Calculated properties

elementary step AlI₃* → AlI₂* + I* on RhAl(110) (Al/Rh termination, F precoverage 11.9 nm⁻²), 1.01 nm² cell by harmonic transition-state theory on RPBE//rev-vdW-DF2 (remark: the surface itself rearranges; the layer rearranges into a lower form than its reference; an adsorbed state may be short-lived; it may split as it lands; the layer has a lower arrangement that the search missed; the saddle has no imaginary mode on a rigid slab; counts from the reactant's rearranged layer; may include a further rebuilding of the surface; may be too fast, as any rise to the separated fragments isn't counted) → log₁₀ of the forward rate constant kf (s⁻¹) at 200 °C 11.4, log₁₀ of the forward rate constant kf (s⁻¹) at 300 °C 11.6, log₁₀ of the forward rate constant kf (s⁻¹) at 400 °C 11.7
elementary step CCF₂* + * → CCF* + F* on Ir(100) by harmonic transition-state theory on RPBE//rev-vdW-DF2 → log₁₀ of the forward rate constant kf (s⁻¹) at 200 °C 4.5, log₁₀ of the forward rate constant kf (s⁻¹) at 300 °C 6.0, log₁₀ of the forward rate constant kf (s⁻¹) at 400 °C 7.0, log10 kb (s⁻¹ per site, unit coverages) at 300 °C 4.2
α-aluminium oxide (space group R3̄c, no. 167), interstitial Mo, charge +2, spin 1, about S6 symmetry, nucleus: Al with 6 O at 1.79 to 2.13 Å, 2.3 Å from the atom with the most spin, mean of 2 alike by r²SCAN on HSE06 geometries (remark: the isotropic part lacks core polarization) → ²⁷Al Fermi contact coupling A_iso -24.5 MHz, ²⁷Al anisotropic hyperfine constant b (A∥ = a + 2b) 0.28 MHz
amorphous In-Ga-Zn oxide (In:Ga:Zn = 2:3:1), In atom (bonded to 6 O at 2.07 to 2.36 Å) (the higher in coupling of 2 such), defect-free, quenched sample 6 by LAK on r²SCAN geometries (remark: such values missed their lab check, which had only other elements; a learned potential made the glass; the sign means little, as η is near 1) → C_Q (e²qQ/h) of ¹¹⁵In -232 MHz
ZrN (zirconium mononitride) (space group Fm3̄m, no. 225), Ca diffusion by exchange with a vacancy, on Zr's site, paired with a vacancy of Zr by optB86b-vdW on r²SCAN geometries (remark: not checked against measurements) → binding energy of the solute–vacancy pair (positive values mean binding) 0.03 eV
Si–H bond-breaking reaction of Si(SiH₃)₃–H, a cluster model for Si, with F⁻(aq), 2 further explicit waters, etchant at 1 mol/L, associative path by ωB97M-V/SMD//B3LYP-D4 (remark: this method missed its lab check; the change with temperature is unreliable) → maximum Gibbs energy rise from the reactants or any minimum to a later transition state at 80 °C 108.5 kJ mol⁻¹, log10 of the reaction rate per bond in 1/s from the Eyring equation at 80 °C with 1 M etchant -3.2
wurtzite aluminium nitride (space group P6₃mc, no. 186), Ca–vacancy complex (Ca_Al–V_Al), net spin 1 μB at charge -1 and 2 μB at charge -2, in a metastable form at charge -1 by HISS (remark: may be a broken-symmetry spin state; the pair isn't bound at some charges; this method missed its lab check) → (−/2−) charge transition level above the VBM 2.63 eV, (−/2−) charge transition level below the CBM 3.99 eV
bare Ru(0001), O atom (bonded to C, and to Ru of the surface; one of 4 alike) of intact adsorbed dicobalt hexacarbonyl tert-butylacetylene, coverage 0.63 per nm² by RPBE ΔSCF on r²SCAN+rVV10 geometries (remark: its lab check passed, but had no case like this; partly dissociated, with a bond stretched by over 18%) → O 1s binding energy (referenced to the Fermi level, calibrated to one measured line) 530.75 eV
amorphous In-Ga-O with In:Ga = 1:1, O atom (bonded to 3 In and 1 Ga; to 3 In without the defect; 3.73 Å from the defect) at interstitial H (charge +1; as a hydroxyl; nearest metals Ga at 2.4 Å, Ga at 2.4 Å, In at 2.8 Å, In at 2.9 Å and Ga at 3.0 Å) by DFT (r2SCAN) (remark: not checked against measurements; a learned potential made the glass; includes a lasting rearrangement of the glass; without the cell's charged background, about 0.2 eV higher per unit of positive charge; with the core hole its sign may differ) → initial-state O 1s core-level binding energy shift relative to the O average in the defect-free film 0.24 eV, O 1s binding energy shift in the initial-state approximation, relative to the same atom without the defect 1.14 eV
reaction Sc(N(CH3)2)3* → Sc(CH3NCH2)(N(CH3)2)2* + H* on Sc/Si-terminated ScSi(010) (axes c < a < b) by r²SCAN+rVV10//rev-vdW-DF2 (remark: the same calculation in rev-vdW-DF2 missed its lab check; the barrier may be too low, as DFT didn't follow the whole path) → forward barrier Ea,fwd, referenced to the adsorbed reactant 0.82 eV, transition-state level on the energy profile, with the gas-phase reactant as zero -3.25 eV
the gas-phase oxidative addition Rh(Me-amd)(CO)2 + Si2H6 → Rh(Me-amd)(SiH3)2(CO)2, Me-amd: N,N'-dimethylacetamidinate by PBE0-D3(BJ)//ωB97X-D3(BJ) (remark: the same calculation in ωB97M-V missed its lab check on transition metals' reaction enthalpies) → reaction enthalpy ΔHr (298 K) -57.4 kJ mol⁻¹
monoclinic HfO2 (space group P21/c), Al on Hf's site next to Ti on Hf's site, charge 0, spin 1/2, about C1 symmetry, nucleus: Hf with 7 O at 2.02 to 2.26 Å, 2.26 Å from the atom with the most spin by DD-PBE0 on HSE06 geometries (remark: a lower, rearranged state exists; the isotropic part lacks core polarization) → ¹⁷⁷Hf isotropic hyperfine parameter a_iso -16.4 MHz, ¹⁷⁷Hf anisotropic hyperfine parameter b (A∥ = a + 2b) -0.83 MHz
CH₃CH₂OH* → CH₃CH₂O* + H* on Rh(111) with 1.3 hfac ligands per nm² preadsorbed, 1.57 nm² cell, hfac: hexafluoroacetylacetonate by rev-vdW-DF2 (remark: this method missed its lab check on clean surfaces' barriers; the clean surface's cell may differ in width) → transition-state destabilization relative to the clean surface, both energies referenced to the gas (positive = less stable) -0.14 eV
gaseous RuMe2, name: dimethylruthenium by binary-encounter-Bethe (BEB) theory on G0W0 levels//ωB97X-D3(BJ) (remark: not checked against measurements) → total ionization cross section at an incident electron energy of 50 eV 14.5 Å², total ionization cross section at an incident electron energy of 70 eV 14.9 Å², total ionization cross section at an incident electron energy of 100 eV 14.3 Å², total ionization cross section at an incident electron energy of 200 eV 11.2 Å², total ionization cross section at an incident electron energy of 500 eV 6.53 Å², total ionization cross section at an incident electron energy of 1000 eV 3.95 Å²
thermal ALD of RuAl on Al-terminated RuAl(100) from [RuCl2(CO)3]2, then Al(CH3)3, doses: 10 Pa for 2 s then 100 Pa for 10 s, with 5 s purges by a mean-field microkinetic model on rev-vdW-DF2 (worse than guessing on published processes) (remark: this model missed its lab check; growth from the precursor alone may be false; the model has no sink for the precursor's carbon, so any that stays limits growth; saturation is unsure, as dense layers rebuild the surface; the cycles deposit an excess of the co-reactant's metal, with solid C favoured; the co-reactant alone keeps depositing its own metal) → net number of Ru atoms deposited per unit area per cycle at 400 °C 0.13 atoms/nm²
amorphous Ga-Zn-O with Ga:Zn = 2:1, O atom (bonded to 2 Ga and 1 Zn; 2.64 Å from the defect) at an O vacancy holding one H (charge +1; as H on metal; the missing O was bonded to 3 Ga; nearest metals Ga at 1.6 Å, Ga at 2.7 Å, Ga at 3.2 Å, Ga at 3.4 Å and Zn at 3.4 Å) by DFT (r2SCAN) (remark: such values missed their lab check; a learned potential made the glass) → ¹⁷O QCC (C_Q) 4.43 MHz, electric field gradient asymmetry parameter 0.79
a shorted capacitor of polar (Pca21) Hf0.5Zr0.5O2 (001) between Mo(110) electrodes, 8 cation planes thick, ordered alloy, bcc Mo strained to fit the film, abrupt single-domain model, polarization counted from cubic fluorite, with Mo in place of all the outermost cations and 1 O added for each outermost cation at its top interface, at the top electrode by PBEsol with a finer k-mesh on r²SCAN+rVV10 geometries (remark: the same calculation in r2SCAN+rVV10 missed its lab check; sensitive to spin; includes any change in the interface's bonding) → ΔΦB for electrons (P away from electrode − P toward electrode) 0.33 eV
single Co adatom on Cu(111) with Sn in a quarter of its top layer by DFT-PBEsol (remark: not checked against measurements; the added element's arrangement is assumed) → activation energy for adatom hopping along the easiest direction 0.458 eV
anatase TiO2 (space group I41/amd), Mg on Ti's site, net spin 1 μB at charge +1 and 0 μB at charge 0 by DFT (r2SCAN) (remark: the same atoms are lower as another defect; such barriers missed their lab check, and real ones can be far lower) → classical electron-capture energy barrier from the crossing of the configuration-coordinate curves, initial charge +1 0.26 eV
the reaction Co(CH2CHCH2)(CO)3(g) + 3 O2(g) → Co(s) + 3 CO2(g) + 3 CO(g) + 5/2 H2(g) by ωB97M(2) with measured sublimation enthalpies (remark: the same calculation in ωB97M-V missed its lab check) → heat of reaction at 298 K (ΔH) -8.87 eV
ZrSiO₄ (zirconium orthosilicate) (space group I4₁/amd, no. 141), interstitial C by r²SCAN with HSE06 band edges (remark: a lower state may be missing) → most positive thermodynamically stable charge state 4 e, lowest stable charge state q -2 e
Pd2Si (space group P-62m), Fe2P-type structure, in shear on (0001) along [-12-10], other stresses relaxed by DFT-PBEsol (remark: not checked against measurements) → engineering shear strain γm corresponding to the stress maximum 15.2 %
ordered Ga₀.₁₂₅Al₀.₈₇₅N (space group Cm, no. 8), interstitial Mn, an ordered alloy, in the growth that favours it most, with chemical potentials relative to the elements of -0.39 eV for Mn by r²SCAN with HSE06 band edges (remark: a lower state may be missing; the defect may not keep this charge in a larger cell; not checked against measurements) → formation energy E_f of the defect with charge -3 for a Fermi level at the top of the valence band 23.73 eV
Ga on Hf's site near the interface of amorphous HfO2 on amorphous InGaZn4O7, 1.0 Å into the amorphous HfO2 from interface 1, at a site bonded to 7 O, Fermi level at the VBM of amorphous InGaZn4O7, against α-Ga and hcp Hf by DFT (r2SCAN) (remark: one site in one model; includes a wider rearrangement of the stack; not converged with the cell's size; not checked against measurements) → E_f (q = +1) 6.59 eV
ordered Ga₀.₇₅Al₀.₂₅P (space group P4̄3m, no. 215), Co substituting for Ga, an ordered alloy by hybrid DFT (HSE06) (remark: this method missed its lab check on levels) → zero-phonon line energy E_ZPL for capture of an electron by the defect with charge 0 2.02 eV, Franck-Condon shift dFC for capture of an electron by a center of charge 0 0.17 eV, mean energy of the phonons coupled to electron capture by a center of charge 0 35 meV, lower limit of the Huang-Rhys parameter for electron capture at q = 0 5.0, classical electron capture barrier for charge state 0 4.99 eV, emission peak energy for radiative electron capture in charge state 0 1.85 eV
amorphous Ga-Zn-O with Ga:Zn = 1:5, O atom (neighbours Ga at 1.79 Å (which has 4 O), Zn at 1.91 Å (4 O), Zn at 1.93 Å (4 O); 2.53 Å from the defect) at interstitial H (charge -1; as H on metal; nearest metals Zn at 1.6 Å, Zn at 1.7 Å, Zn at 2.5 Å, Zn at 3.0 Å and Ga at 3.0 Å) by LAK on r²SCAN geometries (remark: such values missed their lab check; a learned potential made the glass; usually not the lowest form at this charge; includes a lasting rearrangement of the glass) → ¹⁷O QCC (C_Q) 4.32 MHz, electric field gradient asymmetry parameter 0.28
SiH₃ adsorbate on the Si termination of HfSi(210) (axis convention b < c < a) by rev-vdW-DF2 → net QTAIM charge on the adsorbate -0.49 e, Δφ on adsorption at 1.07 nm² per adsorbate -0.19 eV, largest harmonic frequency of the adsorbed species 2144 cm-1
TaHI₄ + AlH₃ → TaH₂I₃ + AlH₂I (gas-phase ligand exchange) by PBE0-D3(BJ)//ωB97X-D3(BJ) (remark: not checked against measurements) → relative enthalpy ΔH of the singlet TS in step 2 of 2 at 298 K (separated reactants as zero) -94.2 kJ mol⁻¹
wurtzite gallium(III) nitride (space group P6₃mc, no. 186), Mg–Mn complex (Mg_Ga–Mn_Ga), charge +1, spin 1, about Cs symmetry, nucleus: Ga with 4 N at 1.92 to 2.03 Å, 3.2 Å from the atom with the most spin, mean of 2 alike by hybrid DFT (HSE06) (remark: the isotropic part lacks core polarization) → ⁶⁹Ga isotropic hyperfine coupling 26.3 MHz, ⁶⁹Ga anisotropic hyperfine parameter b (A∥ = a + 2b) 1.83 MHz
amorphous In-Ga-O with In:Ga = 2:1, O atom (neighbours Ga at 1.86 Å (which has 3 O), In at 2.06 Å (5 O), In at 2.11 Å (5 O); 2.39 Å from the defect) at an O vacancy (charge 0; the missing O was bonded to 2 In and 1 Ga; nearest metals Ga at 1.6 Å, In at 1.9 Å, In at 2.6 Å, Ga at 3.1 Å and In at 3.6 Å), 1 eV broadening, energy scale calibrated to ZnO's measured peak by LAK with a full core hole on r²SCAN geometries (remark: such values missed their lab check; a learned potential made the glass) → onset energy of the oxygen K-edge NEXAFS spectrum at the 0.25 Mb level 531.28 eV, center of mass of the O K-edge XAS spectrum between 528 and 548 eV 538.52 eV, O K-edge XAS peak position (1st of 3 peaks) 532.5 eV, O K-edge absorption peak energy (2nd of 3 peaks) 538.1 eV, energy position of peak 3 of 3 in the O K-edge absorption spectrum 543.4 eV
m-zirconium oxide, Al–Cl complex (Al_Zr–Cl_O), charge -1, spin 1/2, on the O site with 3 Zr at a mean 2.09 Å, about C1 symmetry, nucleus: Zr with 6 O at 2.11 to 2.29 Å and 1 Cl at 2.52 Å, with the most spin by r²SCAN on HSE06 geometries (remark: not checked against measurements) → ⁹¹Zr quadrupole coupling constant CQ -20.9 MHz
amorphous multicomponent oxide with In, Ga and Zn cations in a mole ratio of 10:1:1, O atom (neighbours Zn at 1.90 Å (which has 5 O), In at 2.13 Å (5 O), In at 2.14 Å (6 O)), defect-free, quenched sample 5, 1 eV broadening, energy scale calibrated to ZnO's measured peak by r²SCAN with half a core hole (remark: such values missed their lab check; a learned potential made the glass) → onset energy of the oxygen K-edge NEXAFS spectrum at the 0.25 Mb level 530.65 eV, center of mass of the O K-edge XAS spectrum between 528 and 548 eV 538.40 eV, O K-edge XAS peak position (1st of 4 peaks) 533.3 eV, O K-edge absorption peak energy (2nd of 4 peaks) 536.1 eV, energy position of peak 3 of 4 in the O K-edge absorption spectrum 538.5 eV, E_peak (O K-edge XAS, peak 4 of 4) 545.3 eV